Computed values

* tetragonal ThHfO₄ (thorium hafnium oxide) (I4₁/a, No. 88), (112)-oriented surface: r²SCAN VBM depth below vacuum 6.2 eV
* cubic RbBa₃Zr₄O₁₂ (rubidium barium zirconium oxide) (Im-3m, No. 229): r²SCAN formation energy from the elements -3.4 eV atom⁻¹